DFT results

Compound & Space group & Functional & Volume [Å³ per atom] \\
\hline
Ge3Se4O2 & P1 & DFT-r2SCAN & 23.3 \\
In2Al3As2Sb3 & R3m, no. 160 & SevenNet-0 (machine-learned potential) & 29.9 \\